Task: estimate the Boltzmann equation in r2SCAN+U result for Mn2VO5 (space group #62) (temperature: 300, grain: 50) (remark: without scattering by spins).
Answer: κl,avg (300 K, phonon BTE, r2SCAN+U) 2.63 W/m-K, r2SCAN+U BTE phonon thermal conductivity κph in the direction of poorest heat conduction at 300 K 2.22 W/m-K, ratio of maximum to minimum directional lattice thermal conductivity at 300 K from the Boltzmann transport equation with r2SCAN+U 1.45 and average κ_lat (r2SCAN+U, 300 K, grain size 50 nm) 2.0 W/m-K

Q: What does Boltzmann equation in r2SCAN+U+rVV10 give for Ca2MgCl6 (space group #12) (temperature: 300)?
A: The κl,avg (300 K, phonon BTE, r2SCAN+U) is 2.34 W/m-K, the r2SCAN+U BTE phonon thermal conductivity κph in the direction of poorest heat conduction at 300 K is 0.65 W/m-K, the r2SCAN+U+vdW anisotropy of κ_lat at 300 K (max/min over directions) is 5.2, the mean relative phonon linewidth at 300 K (dispersion-corrected r2SCAN+U) is 3.9 % and the wave-like tunneling fraction of the lattice thermal conductivity at 300 K from the Boltzmann transport equation with r2SCAN+U is 9.00 %.